crystal  system  functional  remark  result
pristine (100) surface of TiN  reaction [C2H5S]* + Ru(EtCp)2 → EtCp* + [C2H5S]Ru(EtCp) (Ru(EtCp)2 = bis(ethylcyclopentadienyl)ruthenium) at a full inhibitor layer of diethyl disulfide (bound by Et2S2 → 2 C2H5S*; 2.8 per nm²), in-plane cell area 1.78 nm²  r2SCAN+rVV10  not checked against measurements; from a constrained structure, not a true saddle; its electronic state is in doubt  barrier height measured from the adsorbed state 5.31 eV
Si(100)-(2×1), with one H on each dimer atom, carrying the product of Mo(PhEt)2 → Mo(PhEt)* + PhEt (with further changes of bonds)  reaction MoH2(PhEt)* + H2 → MoH3(PhEt·H)*, in-plane cell area 1.18 nm²  ωB97M-V//r2SCAN+rVV10  not checked against measurements; a lower path may exist; the precursor's own reaction is doubtful  barrier height measured from the adsorbed state 1.73 eV; transition-state energy relative to the separated reactants 1.61 eV
wurtzite CoO(0001) with 5.7 bridging OH per nm² (a model of native cobalt oxide)  reaction O-[C6H11]* + MoCl5 → O-MoCl4* + [C6H11]Cl* at a full inhibitor layer of 3-hexyne (bound by hexyne + H* → C6H11*; 2.8 per nm²), in-plane cell area 1.40 nm²  optB88-vdW//r2SCAN+rVV10  not checked against measurements; a higher saddle may lie on the way; an unconfirmed saddle; other bonds change too; the adsorbed precursor is ionized, so this holds only at about one per cell; this method nearly closes the oxide's gap  barrier height measured from the adsorbed state 2.67 eV
amorphous SiO2 with 4.1 OH per nm²  reaction C6H6O3P* + H* → PhPO3H2 at a full inhibitor layer of phenylphosphonic acid (bound by PhPO3H2 + OH* → PC6H6O3* + H2O; 3.4 per nm²), 1.45 nm² cell  HSE06-D3(BJ)//r2SCAN+rVV10  r2SCAN+rVV10 missed its lab check on layers' densities and losses; one patch of a glass that a learned potential made; the saddle may be that of another motion; the slab has a lower form  activation energy Ea 2.48 eV
NH₂/NH-terminated amorphous Si₃N₄ (4.3 NH₂/nm², 4.3 NH/nm²)  reaction C4H11O3Si* + H2 → Si(nBu)(OH)3 + H* at a full inhibitor layer of butyltrihydroxysilane (bound by Si(nBu)(OH)3 + NH2* → SiC4H11O3* + NH3; 3.4 per nm²), in-plane cell area 1.16 nm²  rev-vdW-DF2//r2SCAN+rVV10  r2SCAN+rVV10 missed its lab check on layers' densities and losses; its edge-sharing tetrahedra may be unusually reactive; one patch of a glass that a learned potential made; the slab has a lower form  barrier height measured from the adsorbed state 2.80 eV; transition-state energy relative to the separated reactants 2.77 eV; reaction energy before product desorption, relative to the separated reactants 1.27 eV; reaction energy to the fully separated products, referenced to the separated reactants 2.35 eV; gaseous product desorption energy 1.08 eV
amorphous TiO₂ with 4.1 OH per nm² after the reaction O-H* + Mo(PhEt)2 → O-Mo(PhEt)(PhEt·H)*  reaction Mo(PhEt)(PhEt·H)* + H2 → MoH(PhEt)* + PhEt·H2, in-plane cell area 1.46 nm²  optB88-vdW//r2SCAN+rVV10  not checked against measurements; a lower path may exist; one patch of a glass that a learned potential made; other bonds change too; the precursor's own reaction is doubtful  barrier height measured from the adsorbed state 0.90 eV; transition-state energy relative to the separated reactants 0.78 eV
bare Cu(111) slab  reaction 2 PC6H6O3* → PC6H6O2* + PC6H5O3* + HO* at a full inhibitor layer of phenylphosphonic acid (bound by PhPO3H2 → PC6H6O3* + ½ H2; 4.7 per nm²), in-plane cell area 1.48 nm²  r2SCAN+rVV10  this method missed its lab check on layers' densities and losses  activation energy Ea 2.50 eV
a-Si₂N₂O with NH₂, OH and NH surface densities of 1.7, 3.4 and 3.4 nm⁻²  reaction O-H* + Hf(MeCp)2Me(OMe) → O-Hf(MeCp)2(OMe)* + CH4 (Hf(MeCp)2Me(OMe) = methoxo(methyl)bis(methylcyclopentadienyl)hafnium), in-plane cell area 1.18 nm²  rev-vdW-DF2//r2SCAN+rVV10  r2SCAN+rVV10 missed its lab check on barriers; its edge-sharing tetrahedra may be unusually reactive; one patch of a glass that a learned potential made; the slab has a lower form  barrier height measured from the adsorbed state 0.97 eV; transition-state energy relative to the separated reactants -0.07 eV
germanium (100) surface, 2×1 dimer reconstruction, with one hydrogen atom on each dimer atom  reaction aniline → NHPh* + H* (by N-H scission), in-plane cell area 1.28 nm²  rev-vdW-DF2//r2SCAN+rVV10  r2SCAN+rVV10 missed its lab check on barriers  barrier height measured from the adsorbed state 0.97 eV; transition-state energy relative to the separated reactants 0.61 eV
bare Ru(0001) slab  reaction Co(CO)3(NO) → Co(CO)3* + NO*, in-plane cell area 1.01 nm²  optB88-vdW//r2SCAN+rVV10  r2SCAN+rVV10 missed its lab check on barriers; the saddle may be that of another motion  barrier height measured from the adsorbed state 0.44 eV; transition-state energy relative to the separated reactants -2.91 eV
model native oxide of Mo: a-MoO₃, 4.1 OH nm⁻²  reaction O-H* + Hf(MeCp)2Me2 → O-Hf(MeCp)Me2* + MeCpH (Hf(MeCp)2Me2 = dimethylbis(methylcyclopentadienyl)hafnium), in-plane cell area 1.46 nm²  rev-vdW-DF2//r2SCAN+rVV10  r2SCAN+rVV10 missed its lab check on barriers; from a constrained structure, not a true saddle; one patch of a glass that a learned potential made  barrier height measured from the adsorbed state 0.84 eV; transition-state energy relative to the separated reactants 0.04 eV
pristine cubic TaN(100), distorted  reaction [C2H3O2]* + HfCl4 → Cl* + [C2H3O2]HfCl3* at a full inhibitor layer of acetic acid (bound by AcOH → C2H3O2* + ½ H2; 5.2 per nm²), in-plane cell area 1.54 nm²  rev-vdW-DF2//r2SCAN+rVV10  not checked against measurements; its electronic state is in doubt; the ideal slab's distortion is peculiar to this cell  barrier height measured from the adsorbed state 0.98 eV
amorphous HfO₂ with 6.7 OH/nm²  reaction MoCl5 → MoCl4* + Cl* at a full inhibitor layer of trimethoxy(propyl)silane (bound by Si(nPr)(OMe)3 + H* → SiC5H13O2* + CH4O; 2.5 per nm²), in-plane cell area 1.19 nm²  HSE06-D3(BJ)//r2SCAN+rVV10  not checked against measurements; from a constrained structure, not a true saddle; its electronic state is in doubt; one patch of a glass that a learned potential made  barrier height measured from the adsorbed state 1.00 eV
(2×1)-O/W(110) with 1/2 ML of O at 3-fold sites  reaction Ru(tmm)(CO)3 → Ru(CO)3* + tmm* (Ru(tmm)(CO)3 = tricarbonyl(trimethylenemethane)ruthenium), in-plane cell area 1.13 nm²  rev-vdW-DF2//r2SCAN+rVV10  r2SCAN+rVV10 missed its lab check on barriers; a bond of the adsorbed molecule is much longer than in the gas; a lower, reacted state exists; a structure isn't fully relaxed; the saddle covers only part of the step; the saddle may be that of another motion  barrier height measured from the adsorbed state 0.99 eV
Cl-covered Si₀.₅Ge₀.₅(100)-(2×1) in which both atoms of every dimer carry one Cl each  reaction Cl* + Si3H8 → H* + SiH(SiH3)2Cl, in-plane cell area 1.22 nm²  rev-vdW-DF2//r2SCAN+rVV10  r2SCAN+rVV10 missed its lab check on barriers; one random arrangement of the alloy  barrier height measured from the adsorbed state 1.34 eV; transition-state energy relative to the separated reactants 1.03 eV
bare Mo(110) slab  reaction C8H17S* → C8H16 + SH* at a full inhibitor layer of 1-octanethiol (bound by OctSH → C8H17S* + ½ H2; 5.9 per nm²), in-plane cell area 1.54 nm²  r2SCAN+rVV10  this method missed its lab check on layers' densities and losses; a higher saddle may lie on the way  activation energy Ea 2.05 eV
pristine (100) surface of TiC  reaction Hf(NMe2)4 → C8H23HfN4* + H* (by C-H scission; Hf(NMe2)4 = tetrakis(dimethylamido)hafnium), in-plane cell area 1.21 nm²  rev-vdW-DF2//r2SCAN+rVV10  r2SCAN+rVV10 missed its lab check on barriers  barrier height measured from the adsorbed state 1.09 eV; transition-state energy relative to the separated reactants -1.22 eV
amorphous WO3 with 4.1 OH per nm² (a model of tungsten's native oxide), carrying the product of MoF6 → MoF5* + F*  reaction MoF5* + H2 → MoHF4* + HF, 1.46 nm² cell  r2SCAN+rVV10  not checked against measurements; a higher saddle may lie on the way; an unconfirmed saddle; one patch of a glass that a learned potential made; the precursor's own reaction is doubtful  barrier height measured from the adsorbed state 1.60 eV; transition-state energy relative to the separated reactants 1.49 eV
hydroxylated monoclinic ZrO₂(-111) with 4.5 bridging OH nm⁻²  reaction O-H* + Ru(cymene)(chd) → O-Ru(cymene)(chd·H)* (Ru(cymene)(chd) = (1,3-cyclohexadiene)(p-cymene)ruthenium), in-plane cell area 1.33 nm²  r2SCAN+rVV10  this method missed its lab check on barriers; a lower path may exist; the saddle may be that of another motion  barrier height measured from the adsorbed state 1.11 eV; transition-state energy relative to the separated reactants -0.08 eV
hydroxylated wurtzite ZnO(0001) (5.6 bridging OH/nm²)  reaction Mo(CO)6 → Mo(CO)5* + CO, in-plane cell area 1.08 nm²  ωB97M-V//r2SCAN+rVV10  r2SCAN+rVV10 missed its lab check on barriers; the polar slab has an unscreened field  barrier height measured from the adsorbed state 1.04 eV; transition-state energy relative to the separated reactants 0.45 eV
Cu2O(100) with 5.6 bridging OH per nm² (a model of copper's native oxide), carrying the product of O-H* + Ru(EtCp)(dmpd) → O-Ru(EtCp)* + Hdmpd  reaction Ru(EtCp)* + H2 → RuH* + EtCpH, in-plane cell area 1.43 nm²  rev-vdW-DF2//r2SCAN+rVV10  not checked against measurements; a spin crossing wasn't calculated; the precursor's own reaction is doubtful  barrier height measured from the adsorbed state 1.07 eV; transition-state energy relative to the separated reactants 0.98 eV; largest barrier from a minimum on the path itself 1.04 eV
amorphous RuO₂ film on Ru(0001) bearing 3.8 OH/nm² (model of the native oxide on Ru)  reaction HfCp(OMe)3 → Hf(C5H5)(OMe)2* + OMe* (HfCp(OMe)3 = (cyclopentadienyl)trimethoxohafnium), in-plane cell area 1.57 nm²  r2SCAN+rVV10  this method missed its lab check on barriers; includes a change of the surface's moments; includes a rearrangement of the surface; one patch of a glass that a learned potential made; the saddle may be that of another motion  barrier height measured from the adsorbed state 1.67 eV
fully H-covered 4H-SiC(0001) with one adatom on each top Si site  reaction Ru(tmm)(CO)3 → Ru(tmm)(CO)2* + CO (Ru(tmm)(CO)3 = tricarbonyl(trimethylenemethane)ruthenium), in-plane cell area 0.98 nm²  HSE06-D3(BJ)//r2SCAN+rVV10  r2SCAN+rVV10 missed its lab check on barriers; on the hexagonally stacked one of this polytype's two terraces  barrier height measured from the adsorbed state 1.90 eV; transition-state energy relative to the separated reactants 1.45 eV
amorphous InGaZnO₄ with 6.9 OH/nm²  reaction Hf(OtBu)4 → Hf(OtBu)3* + OtBu* (with one of the surface's OH pulled off it and onto the Hf in the product's settled form; Hf(OtBu)4 = tetrakis(tert-butoxo)hafnium), in-plane cell area 2.33 nm²  HSE06-D3(BJ)//r2SCAN+rVV10  r2SCAN+rVV10 missed its lab check on barriers; a lower path may exist; includes a rearrangement of the surface; one patch of a glass that a learned potential made; the adsorbed molecule has a nearly broken bond; the slab has a lower form  barrier height measured from the adsorbed state 1.56 eV
amorphous Al2O3 with 7.2 OH per nm²  reaction SiPh(OMe)3 → SiPh(OMe)2* + OMe* (with one of the surface's OH pulled off it and onto the Si, so that the unit has no bond to the surface; SiPh(OMe)3 = trimethoxy(phenyl)silane), 2.22 nm² cell  r2SCAN+rVV10  this method missed its lab check on barriers; a higher saddle may lie on the way; one patch of a glass that a learned potential made; the slab has a lower form  barrier height measured from the adsorbed state 1.08 eV; transition-state energy relative to the separated reactants -0.59 eV